Calculated properties

According to scalar-relativistic CCSD(T), a free pair of neutral rhenium and osmium atoms (vs. E$_{cm}$, classical scattering on the repulsive part of V(r), lowest state found) (remark: not checked against measurements; less sure, as one determinant describes the pair poorly) has a momentum-transfer cross section (at 100 eV) of 5.12 Å².